r²SCAN + spin-orbit coupling gives C15 HfMo₂ (remark: not checked against measurements) a square of the Drude plasma energy, (ħω_p)² of 26.1 eV².

r²SCAN predicts that an O atom (bonded to 1 In and 2 Ga; 3.45 Å from the defect) at an O vacancy (charge +2; the missing O was bonded to 2 Ga and 1 Zn; nearest metals Ga at 2.1 Å, Ga at 2.7 Å, Zn at 2.7 Å, Ga at 3.4 Å and Zn at 3.9 Å) in melt-quenched amorphous InGaZnO₄ (quench rate 270 K/ps) (remark: such values missed their lab check; a learned potential made the glass) has a nuclear quadrupole coupling constant C_Q of ¹⁷O of -5.04 MHz and a η_Q of 0.77.